Computed values

monoclinic NiC$_{4}$N$_{2}$H$_{8}$O$_{4}$ in C2/m, sheet, 2 layers | HSE06 | m$_{h}$* (harmonic average over directions) 0.949 m0 | maximum local spin moment 1.734 Bohr magnetons
rhombohedral PbSnSSe in R3m | MS1 (remark: doubtful: the gap is so narrow that the bands may be inverted) | m$_{h}$* (harmonic average over directions) 0.171 m0
rhombohedral bismuth telluride Bi$_{2}$Te$_{3}$ in R3m, sheet, 2 layers | LDA | m$_{h}$* (harmonic average over directions) 0.232 m0
KRbLi2Te2 in P4mm | HSE06 (remark: doubtful) | m$_{h}$* (harmonic average over directions) 0.803 m0